Computed values

MnCrIr6Si8 (space group #146) was studied in r2SCAN (remark: doubtful: it includes the strain energy of another functional's geometry), where its energy of mixing from CrIr3Si4 and MnIr3Si4 in the R3 structure equals 0.616 meV/atom.